Calculated properties

Crystal  Space group  Theory  Density of states within about 0.2 eV of the Fermi level [states/eV per atom]  Mean Fermi velocity [10⁵ m/s]
Ba3Sr  I4/mmm  rMS-RPBEl  1.746  1.998